monolayer antimonene on ZrSiTe by r²SCAN+rVV10 with HSE06 band edges (remark: this method failed a lab check: a barrier's change between two contacts, against spectra) => electron barrier height 1.421 eV, hole barrier height 0.048 eV
Pm-3n Nb₃Au (110) contact on P-4m2 InGaAs₂ (100) [zincblende (110)] by r²SCAN+rVV10 with HSE06 band edges (remark: this method failed a lab check: a barrier's change between two metals on one substrate) => electron barrier height 0.12 eV, hole barrier height 0.44 eV
Pm-3m TiIr3(110) on P31c Si3N4(10-10) by r²SCAN+rVV10 with HSE06 band edges (remark: this method failed a lab check: a barrier's change between two metals on one substrate) => electron barrier height 3.89 eV, hole barrier height 2.26 eV
amorphous Hf2Lu2O7 on 4H-SiC by r²SCAN with hybrid band edges (remark: a learned potential made the glass; this method failed a lab check: barrier for electrons) => conduction band offset (Hf₂Lu₂O₇ minus 4H-SiC) 0.647 eV
AlP (110) covered by Ru₂Si by r²SCAN with HSE06 band edges (remark: this method failed a lab check: a barrier's change between two contacts on one III–V crystal; this method failed a lab check: a barrier's change between two nitrides or other such compounds on Si or Ge) => electron barrier height 0.53 eV, hole barrier height 1.72 eV
TiIr on ZnSe(110) by r²SCAN with HSE06 band edges (remark: this method failed its lab check) => electron barrier height 0.85 eV, hole barrier height 1.44 eV
ScCu2Ga on InGaAs2(001) by r²SCAN with HSE06 band edges (remark: this method failed its lab check) => electron barrier height -0.36 eV, hole barrier height 0.88 eV
Fm-3m Ir (111) contact on Pbcm PbO (100) by r²SCAN+rVV10 with HSE06 band edges (remark: this method failed a lab check: a barrier's change between two metals on one substrate) => electron barrier height 0.85 eV, hole barrier height 2.05 eV
LuSi on Si(001), with segregated Sb by r²SCAN with HSE06 band edges (remark: this method failed its lab check) => electron barrier height 0.24 eV, hole barrier height 0.88 eV
GaS monolayer supported on CuZn (110) by r²SCAN+rVV10 with HSE06 band edges (remark: this method failed a lab check: a barrier's change between two contacts, against spectra) => electron barrier height 0.868 eV, hole barrier height 2.407 eV
AlGaN₂ (10-10) covered by VIr₃ by r²SCAN with HSE06 band edges (remark: this method failed its lab check) => electron barrier height 2.08 eV, hole barrier height 2.10 eV
Si (111) covered by HfSi₂ by r²SCAN with HSE06 band edges (remark: this method failed its lab check) => electron barrier height 0.47 eV, hole barrier height 0.65 eV; vs experimental value: HfSi2 on Si: Schottky barrier for electrons = 0.55 eV (n-type)